DFT results

vdW-DF-cx gives TaAl5 in P4/nmm a crystal density of 5.46 g/cm³, a ΔE vs. competing phases of 41 meV atom⁻¹ and a DOS at the Fermi level of 0.30 per eV per atom.